Computed values

Compound & Case & Functional & Isotropic ¹⁴N hyperfine coupling a [MHz] & Axial ¹⁴N hyperfine coupling b (A∥ = a + 2b) [MHz] & Quadrupole coupling eQVzz/h of ¹⁴N [MHz] & Net spin on the atom (in its Voronoi cell) [electrons] \\
\hline
beta-silicon nitride & missing nitrogen atom complexed with titanium on the silicon site, charge -2, spin 1/2, on the N site with 3 Si at a mean 1.74 Å, about Cs symmetry, nucleus: N with 2 Si at 1.67 Å and 1 Ti at 2.01 Å, 2.01 Å from the atom with the most spin, mean of 2 alike & DD-PBE0 on HSE06 geometries & -2.92 & -0.36 & 1.34 & 0.008 \\